{"formula": "NH2/NH-terminated amorphous Si3N4 (4.3 NH2/nm², 4.3 NH/nm²)", "case": "tricarbonyl(trimethylenemethane)ruthenium adsorbed on a full inhibitor layer of benzenethiol (bound by PhSH + NH2* → C6H5S* + NH3; 3.4 per nm²), less one molecule per cell,, slab cell with a surface area of 1.16 nm²", "xc": "optB88-vdW//r2SCAN+rVV10", "remark": "not checked against measurements; one patch of a glass that a learned potential made; the slab has a lower form", "energy of molecular adsorption, with negative values meaning bound [eV]": -0.70}
{"formula": "CO adlayer/C49-TiSi2(021) (Si-terminated, a < c < b)", "case": "lateral cell area: 1.36 nm²", "xc": "rev-vdW-DF2", "Φ(θ = 0.7 nm⁻²) [eV]": 5.04, "adsorbate Bader charge, averaged over the adlayer, at 0.7 adsorbates/nm² [e]": -0.38, "Φ(θ = 2.2 nm⁻²) [eV]": 5.24, "adsorbate Bader charge, averaged over the adlayer, at 2.2 adsorbates/nm² [e]": -0.38, "Φ(θ = 3.7 nm⁻²) [eV]": 5.46, "adsorbate Bader charge, averaged over the adlayer, at 3.7 adsorbates/nm² [e]": -0.39}
{"formula": "gas-phase dissociative ionization e⁻ + In(OiPr)2 → In(OiPr) + OiPr⁺ (rearranged) + 2 e⁻", "xc": "ωB97M-V//ωB97X-D3(BJ)", "remark": "not checked against measurements", "0 K thermochemical limit for the reaction [eV]": 6.79}
{"formula": "bare α-quartz SiO2(0001), closed by siloxane bridges", "case": "band of the antisymmetric C-H stretch of CH3 bonded to C (the higher in wavenumber of 2 such; one mode per cell) at the reacting site after the step Hf(NEtMe)4 → Hf(NEtMe)3* + NEtMe*, A_cell = 1.4 nm²", "xc": "r2SCAN+rVV10", "remark": "not checked against measurements; the product may have lower forms", "IR intensity per cell from the dynamic dipole normal to the surface [km/mol]": 2.5}
{"formula": "electron-induced ion-pair dissociation of gaseous CoCl2(NH3) into NH3⁺ and CoCl2⁻", "xc": "B2GP-PLYP-D3(BJ)//ωB97X-D3(BJ)", "remark": "not checked against measurements; spin-contaminated", "0 K thermochemical limit for the reaction [eV]": 8.45}
{"formula": "perovskite KNbO3", "case": "stress-free, space group R3m, pseudocubic axes a ≤ b ≤ c, single domain at 0 K and fixed strain", "xc": "DFT (LDA)", "remark": "the same calculation in r2SCAN+rVV10 missed its lab check; the cell is polar, so this may be a frozen ferroelectric's response; one mode may be slightly unstable", "static relative permittivity εr (lowest principal value)": 51.9, "intermediate principal static dielectric constant": 90.2, "max. principal static k-value": 93.5}
{"formula": "gas-phase reaction ZnI2 → ZnI + I", "xc": "PBE0-D3(BJ)", "R(Zn-I_LG) in the reactant, LG = leaving group [Å]": 2.396, "cumulative Wiberg-Mayer bond order of the leaving ligand to the remaining fragment": 0.58, "relaxed force constant of the bond that breaks [N/m]": 184, "q_Bader(leaving ligand) in the reactant [e]": -0.39, "electronic dissociation energy to frozen fragments [kJ mol⁻¹]": 339}
{"formula": "splitting of a free FeCl2 molecule into neutral FeCl and Cl fragments", "xc": "B2GP-PLYP-D3(BJ)//ωB97X-D3(BJ)", "remark": "not checked against measurements; a ground state's spin is unsure", "0 K bond dissociation energy [eV]": 4.61}
{"formula": "α-aluminum oxide", "case": "Mn incorporated on the Al sublattice (Mn_Al), lowest-energy configuration for each charge state", "xc": "DFT-r2SCAN", "remark": "not checked against measurements", "relaxation volume in charge state 0 [Å³]": 4.0}
{"formula": "substitutional Cl on the O site in amorphous In-Zn-O (In:Zn = 2:1)", "case": "O site, d(O–In) = 2.05, 2.10, 2.20, 2.34 Å in the pristine structure", "xc": "DFT-HSE06", "remark": "a learned potential made the glass; not checked against measurements; one site in one model; includes a lasting rearrangement of the glass", "reaction energy ΔE for V_O (charge 0) + ½Cl2 → filled site (charge +1) with EF at the conduction band minimum (negative if favourable) [eV]": -2.07, "reaction energy ΔE for V_O (charge +2) + ½Cl2 → filled site (charge +1) with EF at the conduction band minimum (negative if favourable) [eV]": -0.40}
{"formula": "[VO(OH)3](aq) + C3H4O4 ⇌ [VO(C3H2O4)(OH)(H2O)2](aq)", "case": "ligand, in any protonation state: malonate", "xc": "ωB97M-V/C-PCM//B3LYP-D4 with no outer waters", "remark": "not checked against measurements, and ωB97M-V/SMD's mean absolute error on binding constants is 8.1 log units", "logarithm of the equilibrium constant (log_10 K) at 25 °C": -4.9}
{"formula": "clean stepped Si(001)-2×1 with rebonded SB steps", "case": "reaction SiH4(g) → SiH3* + H* (dissociative adsorption) at two neighbouring rebonded atoms at a step's foot (bare Si and bare Si), lateral cell area of 4.73 nm²", "xc": "rev-vdW-DF2//r2SCAN+rVV10", "remark": "not checked against measurements; a structure isn't fully relaxed; its electronic state is in doubt; the steps were kept buckled, though a level form with spins is lower in some methods", "reaction energy ΔE, separated reactants → product [eV]": -2.14}
{"formula": "amorphous In-Ga-Zn-O (In:Ga:Zn = 1:3:2)", "case": "In atom (with a share of the trapped electrons; neighbours O at 2.23, 2.37, 2.50 and 2.50 Å; nearest metal Zn at 2.98 Å; 2.7 Å from the defect) at interstitial H (charge -1; as a hydroxyl; nearest metals Zn at 2.5 Å, In at 2.7 Å, Ga at 2.8 Å, In at 2.8 Å and In at 3.0 Å)", "xc": "r2SCAN ΔSCF", "remark": "not checked against measurements; a learned potential made the glass; metals trap two of the electrons, and in HSE06 such forms are almost never as stable as charge +1; includes a lasting rearrangement of the glass; without the cell's charged background, about 0.2 eV higher per unit of positive charge", "In 3d XPS binding energy shift vs. the mean over In atoms in the defect-free film [eV]": -0.29}
{"formula": "hydroxylated monoclinic HfO2(-111), with 2.3 terminal OH and 2.3 bridging OH per nm²", "case": "surface Hf atom (bonded to 6 O, and to O of the adsorbate; 1.8 Å below the adsorbate-free surface's top heavy atom; one of 2 alike) beside reacted HCOOH (split into CHO2 (on Hf) and H (on O)), coverage 0.76 per nm²", "xc": "r2SCAN ΔSCF on r2SCAN+rVV10 geometries", "remark": "its lab check passed, but had no case like this; its calibration, in a metal, may not carry over; other products may be lower; less sure for a transition metal in a compound", "binding energy Eb of the hafnium 4f7/2 level with respect to the vacuum level of the surface without adsorbates (calibrated to one measured line) [eV]": 21.49}
{"formula": "hexagonal cadmium selenide", "case": "Si at an interstitial site (Si_i)", "xc": "DFT-HSE06", "remark": "a lower state may be missing; the guest may have taken a host atom's site; spin-orbit coupling matters here, and is left out; this method missed its lab check", "(4+/2+) CTL above the VBM [eV]": 0.42, "(4+/2+) CTL below the CBM [eV]": 1.16}
{"formula": "clean amorphous InGaZnO4 surface after O-to-S exchange at 1.7 sites per nm²", "case": "reaction O(surface) + H2S(g) → S(surface) + H2O(g), A = 1.16 nm² per surface cell", "xc": "RPBE//r2SCAN+rVV10", "remark": "not checked against measurements; one patch of a glass that a learned potential made", "average reaction energy from zero to this coverage [eV]": -1.29, "interval-averaged reaction energy (coverage from 0.9/nm² to the current coverage) [eV]": -1.21}
{"formula": "fluorine-terminated m-HfO2(-111) with a F surface density of 18.3 nm⁻²", "case": "top Hf atom (originally bonded to already come out onto the surface, 6.3 Å from its site, and has 6 F) carrying 2 py (py = pyridine), reconstructed surface, 1.31 nm² cell", "xc": "r2SCAN+rVV10", "remark": "crowded by its periodic images; the surface has many rebuilt forms, and lower ones may exist; the surface is metastable, as it has a lower form", "Bader net atomic charge (NAC) of Hf [e]": 2.81, "total Bader charge on the ligands [e]": 0.33, "outward displacement of the Hf atom [Å]": -0.19, "minimum Hf-surface bond length [Å]": 2.11, "CN of Hf to the surface (remaining bonds, excluding ligands)": 3}
{"formula": "Ge-doped InGaZnO4 (R3m, 11.1% of Ga sites substituted, 1.4×10²¹ cm⁻³)", "case": "ordered uncharged dopants in a crystal with separate gallium and zinc layers, r2SCAN-optimized lattice of the undoped material, spin-orbit effects ignored", "xc": "TASK on r2SCAN geometries", "remark": "not checked against measurements", "Fermi level relative to the conduction band minimum in the rigid-band model of the undoped host with the same number of electrons [eV]": 1.249, "DOS at the Fermi level in the rigid-band approximation (undoped host, same electron density) [per eV per cm³]": 2.1e+21}
{"formula": "tetragonal (P42/nmc) Hf0.5Zr0.5O2 with Mg on 6.25% of the cation sites and compensating vacancies on 3.12% of the O sites", "case": "clamped to the polar phase's (001) plane at 0% biaxial strain, in its own lowest orientation, one quasi-random Hf15Zr15Mg2O62 cell", "xc": "DFT-PBEsol", "remark": "not checked against measurements; the tetragonal cell is distorted, and is tetragonal only on average", "pseudocubic short-axis length [Å]": 5.040, "bpc (apc ≤ bpc ≤ cpc) [Å]": 5.055, "length of the longest pseudocubic cell edge [Å]": 5.214}
{"formula": "+2 charged peroxide defect (self-trapped holes) in amorphous indium gallium zinc oxide (In:Ga:Zn = 3:2:1)", "case": "on atoms within a few Å of an O site at the top of the valence band, originally bonded to Zn at 1.90 Å, Ga at 1.90 Å, Zn at 1.97 Å, In at 2.18 Å", "xc": "DFT-r2SCAN", "remark": "a learned potential made the glass; not checked against measurements, and a related check on crystals missed; one site in one model; the holes would rather be in the valence band", "(2+/0) CTL below the CBM [eV]": 1.36, "(2+/0) CTL above the VBM [eV]": -0.07}
{"formula": "a-In-Zn-O (cation ratio In:Zn = 1:3)", "case": "O atom (of those within 4 Å) whose 1s level changes most at interstitial H (charge -1)", "xc": "LAK on r2SCAN geometries", "remark": "such values missed their lab check; a learned potential made the glass; some sites include a lasting rearrangement of the glass; most sites probably have a lower form", "¹⁷O NMR quadrupolar coupling magnitude abs(C_Q), averaged over 16 sites [MHz]": 2.41, "smallest absolute ¹⁷O quadrupole coupling constant C_Q among 16 sites [MHz]": 0.50, "largest absolute ¹⁷O NQCC (C_Q) of 16 oxygen sites [MHz]": 4.56, "variability (1 SD) in the magnitude of the ¹⁷O QCC (C_Q) across 16 sites [MHz]": 1.15, "average absolute ¹⁷O quadrupole coupling constant C_Q for the 5 sites where O is bonded to 2 In and 2 Zn [MHz]": 1.87, "average absolute ¹⁷O quadrupole coupling constant C_Q for the 8 sites where O is bonded to 1 In and 3 Zn [MHz]": 2.33}
{"formula": "N-covered Ir(211) surface (atomic N adlayer)", "case": "lateral cell area: 1.09 nm²", "xc": "optB88-vdW//rev-vdW-DF2", "remark": "the surface itself rearranges", "mean formation energy per adsorbate at 11.0 per nm², against N2(g) [eV]": 0.28, "mean formation energy per adsorbate at 13.7 per nm², against N2(g) [eV]": 0.54, "mean formation energy per adsorbate at 16.4 per nm², against N2(g) [eV]": 0.77, "mean formation energy per adsorbate at 17.4 per nm², against N2(g) [eV]": 0.84}
{"formula": "a-In-Zn-O (cation ratio In:Zn = 1:1)", "case": "Zn atom (bonded to 4 O at 1.96 to 2.03 Å), defect-free, melt-quenched sample 1", "xc": "r2SCAN with semicore states", "remark": "such values missed their lab check; a learned potential made the glass", "⁶⁷Zn NQCC (C_Q) [MHz]": 10.1}
{"formula": "gaseous AsF2Cl⁻", "case": "doublet, anion of: chlorodifluoroarsine", "xc": "ωB97X-D3(BJ)", "zero-point energy [eV]": 0.113}
{"formula": "a-Al2O3/a-InGaZn4O7 interface with a nearby oxygen vacancy", "case": "distance to interface 1 = 1.9 Å, in a-Al2O3, Al coordination number 4, EF − E_VBM(a-InGaZn4O7) = 0, μ from the O2 molecule", "xc": "DFT-HSE06", "remark": "one site in one model; not checked against measurements", "E^f (q = 0) [eV]": 6.07}
{"formula": "Ru(acac)2(CO)2 adsorbed on Ru/Si-terminated CsCl-type RuSi(110)", "case": "acac: acetylacetonate", "xc": "detailed balance with unit sticking on optB88-vdW//rev-vdW-DF2", "remark": "the same calculation in rev-vdW-DF2 missed its lab check on binding energies", "log10 k_des(200 °C) in s⁻¹": 9.8, "log10 k_des(300 °C) in s⁻¹": 11.7, "log10 k_des(400 °C) in s⁻¹": 13.0}
{"formula": "atomic nitrogen incorporated interstitially just below the Al-terminated (100) facet of RuAl", "case": "N adlayer at 5.6 at./nm² (4 at./cell), most weakly held atom buried at its energetically preferred site 2.15–4.3 Å down, rest of the layer still on the surface", "xc": "r2SCAN+rVV10 on rescaled rev-vdW-DF2 geometries", "remark": "the same calculation in rev-vdW-DF2 missed its lab check on pure metals", "energy relative to adsorbed N [eV]": 1.12}
{"formula": "gaseous GaMe2(NH2)", "case": "name: amidodimethylgallium", "xc": "binary-encounter-Bethe (BEB) theory on Hartree-Fock orbitals with an ωB97M-V threshold", "remark": "not checked against measurements", "electron-impact ionization rate constant (Maxwellian EEDF, Te = 2 eV) [m³/s]": 3e-16, "electron-impact ionization rate constant (Maxwellian EEDF, Te = 3 eV) [m³/s]": 2.3e-15, "electron-impact ionization rate constant (Maxwellian EEDF, Te = 5 eV) [m³/s]": 1.5e-14, "electron-impact ionization rate constant (Maxwellian EEDF, Te = 10 eV) [m³/s]": 7.9e-14}
{"formula": "ZrO2 (polar orthorhombic, Pca2_1) co-doped with Al on 12.5% and Si on 6.25% of cation sites, with charge-compensating vacancies on 3.12% of the O sublattice", "case": "stress-free, one Zr26Al4Si2O62 SQS, monodomain, 1 = long axis, 3 = polarization direction with fluorite as the nonpolar reference", "xc": "DFT-PBEsol", "remark": "not checked against measurements; the polar phase is strongly distorted; uncertain, as one strain is very soft", "piezoelectric modulus d33 [pm/V]": -3.6, "piezoelectric modulus d31 [pm/V]": 3.0, "piezoelectric modulus d32 [pm/V]": -5.2, "piezoelectric modulus d15 [pm/V]": -19.1, "piezoelectric modulus d24 [pm/V]": 11.9}
{"formula": "Σ99 (771)[1-10] symmetric tilt grain boundary in diamond-cubic C", "xc": "DFT-PBEsol", "remark": "not checked against measurements; a lower structure may exist; the work of separation may be too high; may not be converged", "work of separation of the interface [J/m2]": 8.08}
{"formula": "clean TiN(100) vs. a-Al2O3 with 7.2 OH/nm²", "case": "initial uptake of MoO2Br2 after the inhibitor aniline (100 Pa; a layer with a one-molecule gap in each cell wherever it stays), 10 Pa precursor partial pressure", "xc": "transition-state theory on rev-vdW-DF2//r2SCAN+rVV10 (no better than guessing on published processes)", "remark": "this method missed its lab check on sticking probabilities; first steps on ideal surfaces, not a film's selectivity; one patch of a glass that a learned potential made; the slab has a lower form; this approach missed its lab check on selectivity; uptake on TiN(100) may be too high", "base-10 logarithm of the TiN(100)-to-Al2O3 uptake rate ratio at 250 °C": 0.0}
{"formula": "Ta2N", "sg": "P-31m", "case": "dissolved Ni, rich limits set by the pure elements or spontaneous vacancies, ignoring other compounds", "xc": "DFT-r2SCAN", "remark": "this method missed its lab check", "equilibrium activation energy Q for diffusion via Ta vacancies in the Ta-rich limit, measured from its lowest-energy site [eV]": 5.48, "activation energy for Ta-vacancy-mediated diffusion at equilibrium under N-rich conditions, referenced to the most stable site [eV]": 3.94}